Simulation summary

We ran r2SCAN meta-GGA on LaPtZn2Al in Imm2, orthorhombic and found that its energy of formation is -0.73 eV/atom. When K3NdV2O8 in P21/m, monoclinic is calculated with r2SCAN meta-GGA (remark: 4f levels left out), the calculated least direct gap is 4.07 eV. When Ba2CdUS6 in C2/m, monoclinic is calculated with r2SCAN+rVV10 shifted to the HSE06 gap, the refractive index at long wavelengths is 2.57, the electronic permittivity is 6.59, the refractive index at 589 nm is 2.92, the birefringence at long wavelengths is 0.031, the birefringence at 589 nm is 0.031 and the onset of direct absorption at 1 per μm is 2.38 eV. When Li2MoOF5 in Cm is calculated with r2SCAN+U, the energy above hull is 0.0 meV/atom and the density is 3.86 g/cm³.